crystal & functional & work of separation per unit area [J/m²] & minimum interfacial distance [Å] & interface dipole barrier [eV] \\
\hline
Fm-3m CaF2(111) on R-3m NaLuS2(0001) & r2SCAN+rVV10 & 0.472 & 2.41 & 1.15 \\
film of Ba$_3$SiO$_5$(112) on cubic ZnS(110) & r2SCAN+rVV10 & 0.499 & 1.90 & -1.69 \\
film of cubic ZnS(110) on LiRhO$_2$(0001) & r2SCAN+rVV10 & 0.484 & 2.40 & 0.936 \\
film of GaAs(110) on BaO(100), fit 2 & r2SCAN+rVV10 & 0.316 & 3.43 & 0.754 \\